We ran PBEsol on Ir1 Ta4 (I4/m, No. 87) and found that its bulk modulus is 244 GPa.
When NpAsTe (P4/nmm) (+3% uniaxial strain along [001], other dimensions held) is calculated with BEEF-vdW, the density of states N(E) averaged over approximately EF ± 0.2 eV is 1.788 states/eV per atom, the spin polarisation near the Fermi level is 89.69 %, the highest spin magnetic moment among all atomic sites is 3.744 μB, the strain energy Es is 5.420 meV/atom and the σ_uniaxial (tensile > 0) is 2.075 GPa.